First-principles data

Σ51 (551)[1-10] symmetric tilt grain boundary in fcc Cu, tension ⊥ GB, T = 0 K, fixed lateral cell, 48-site bicrystal, min. width 2.5 Å, GB–GB distance 12 Å, E_cut 450 eV, ε vs. clean bicrystal length, tension > 0
functional: RPBE
normal stress (at 18% strain): 13.3 GPa
normal stress (at 21% strain): 14.3 GPa
normal stress (at 21.75% strain): 14.5 GPa